Computed values

Crystal & System & Method & Remark & Bond distance R(N–H) [Å] & d_min(N–Si) [Å] & Longest N-Si bond distance [Å] & N–W bond length to the adsorbate [Å] \\
\hline
a-Si3N4 with 4.3 F/nm² and 4.3 NH/nm² & surface N atom (bonded to H and 2 Si, and to W of the adsorbate; 0.7 Å below the adsorbate-free surface's top heavy atom) beside intact adsorbed WF6, coverage 0.86 per nm² & r²SCAN+rVV10 & one small patch, and a learned potential made the glass; the surface is metastable, as it has a lower form; at best metastable, as a reacted form is lower & 1.02 & 1.80 & 1.82 & 2.28 \\